N12-SX gives the (100) surface of LaZnPO (P4/nmm) (12.0 Å film) a calculated electronic band gap of 1.9 eV. Experiment gives bulk LaZnPO (P4/nmm) a band gap of 1.5 eV (approximate).

HSE06 hybrid DFT predicts that RhCoPt2 (R-3m, no. 166) (remark: doubtful: the cells may be in different spin or electronic states, so their differences needn't come from the stated change) has a D(E) averaged from about 0.2 eV below to about 0.2 eV above E_F of 0.582 states/eV per atom and a spin polarization near the Fermi level of -12.11 %.

HSE06 hybrid DFT gives the neutral In vacancy in Pt2CuIn (I4/mmm, no. 139) (simulation box of 32 atoms) a D(E) averaged from about 0.4 eV below to about 0.4 eV above E_F of 0.257 states/eV per atom.

r²SCAN+rVV10 predicts that the Sr2Ni3(10-10) surface (P-3m1, no. 164) (10.5 Å slab) (remark: doubtful: the cells may be in different spin or electronic states, so their differences needn't come from the stated change) has a surface energy γ of 1.3 J m-2.

HSE06 hybrid DFT predicts that a substitutional Ru atom in aluminium (I4/mmm, no. 139) (1.56% Ru substitution) has a D(E) averaged from about 0.4 eV below to about 0.4 eV above E_F of 0.328 states/eV per atom.

HSE06 hybrid DFT gives the silver aluminium diselenide(11-20) surface (R-3m, no. 166) (5.6 Å slab) a surface energy γ of 0.4 J m-2.

PET-OMAD-S (machine-learned potential) predicts that Rh2AgAu3Zn6 (I4mm, no. 107) has a volume per atom of 15 Å^3/atom.

r²SCAN+SOC gives a neutral Ag vacancy in YScAgIn (F-43m) (32-atom cell, from the pure elements) an E_form of 1.2 eV.

r2SCAN meta-GGA predicts that the (100) surface of Au5Ag2Cu (I4/mmm) (6.0 Å film) has a workfunction of 4.8 eV.

DFT (PBEsol) gives the ordered Bi2Se0.5Te2.5(010) surface (C2/m, no. 12) (8.7 Å slab) a CBM depth below vacuum of 4.7 eV.

r²SCAN+SOC predicts that Cu2HgSnS4 (Pmn21, no. 31) (remark: doubtful: it includes the strain energy of another functional's geometry) has a ΔH_f of -0.4 eV/atom.

HISS predicts that a (0001)-oriented slab of Ba2NiF6 (around 9 Å in thickness, indices relative to the ordered structure's axes) has a valence band maximum below the vacuum level of 7.4 eV.

DFT (PBEsol) gives Hf on the Zr site (site 1 of 2) in Zr3Ir2NiZn2Ga (Cm, no. 8) (1 in every 9 substituted) a D(E) averaged from about 0.4 eV below to about 0.4 eV above E_F of 0.631 states/eV per atom.

r2SCAN meta-GGA gives Re on the Ca site in monoclinic CaGe2O5 (16.7% Re substitution) a lattice constant a of 6.487 Å, a cell length b of 8.804 Å, a unit-cell parameter c of 6.923 Å, an average distance from the dopant site to its 7 nearest neighbors of 2.411 Å and a volume change per atom of -0.644 %.

r2SCAN meta-GGA predicts that Sr4IrO6 (R-3c, no. 167) has a largest single-site spin moment (m_max) of 0.517 Bohr magnetons.

PET-MAD-S 1.6 (machine-learned potential) gives the Cs2PbF6(11-20) surface (P-3m1, no. 164) (12.8 Å slab) a surface energy γ of 0.3 J m-2.

PET-OMat-S (machine-learned potential) gives Ru2Ni (Cmcm, no. 63) a ΔH_f of 0.1 eV/atom.

r2SCAN meta-GGA gives Zn substituting for In in K2TlInO4 (P2/m) (1 in 4) a lattice constant a of 5.777 Å, a cell length b of 3.388 Å, a unit-cell parameter c of 6.382 Å, an average distance from the dopant site to its 6 nearest neighbors of 2.184 Å and a volume change per atom of -1.153 %.

r2SCAN meta-GGA gives Sr5CaHfO8 (Immm) a bulk modulus B of 96 GPa.

PET-OMAD-S (machine-learned potential) gives Al on the Si site (site 4 of 7) in Si7C3 (Cm, no. 8) (1 in every 21 substituted) a ΔE_sub of 0.1 eV.

SCAN predicts that CsPbSe3 (P-1) (remark: doubtful: it includes the strain energy of another functional's geometry) has a ΔH_f of -0.6 eV/atom.

HSE06 hybrid DFT predicts that Sb on the Ge site (3-fold site) in ZrGe2N4 (R3m, no. 160) (1 in every 8 substituted) (remark: doubtful: it includes the strain energy of another functional's geometry) has a ΔE_sub of 1.9 eV.

r2SCAN meta-GGA gives Ga on the Pd site in TaPd (P4/nmm, no. 129) (1 in every 16 substituted) a D(E) averaged from about 0.4 eV below to about 0.4 eV above E_F of 0.631 states/eV per atom.

r2SCAN meta-GGA predicts that Nb substituting for Si in A15 Mo3Si (Pm-3n) (25% Nb) has a lattice constant a of 4.941 Å, an average distance from the dopant site to its 12 nearest neighbors of 2.821 Å and a volume change per atom of 3.630 %.